Computed values

According to TASK, N_O with added H near the a-SiO2/a-InGaZnO4 interface (1.1 Å into the a-InGaZnO4 from interface 2) (remark: one site in one model; a metastable level in HSE06; the glass itself may hold the carrier; the passivant doesn't stay bonded at the defect; the defect moves or rebonds away from this site; includes a wider rearrangement of the stack; an unsure charge correction; its depth differs with its charge; the same calculation in HSE06 missed its lab check) has a transition level above valence band of amorphous InGaZnO4 (+4/+2) of 0.51 eV. At the TASK level, N_O point defect close to the interface of amorphous Al2O3 on amorphous InGaZnO4 (6.5 Å into the a-InGaZnO4 from interface 1) (remark: one site in one model; one charge is only metastable; the glass itself may hold the carrier; includes a wider rearrangement of the stack; its depth differs with its charge; the same calculation in HSE06 missed its lab check) shows a transition level above valence band of amorphous InGaZnO4 (+4/+3) of -0.32 eV.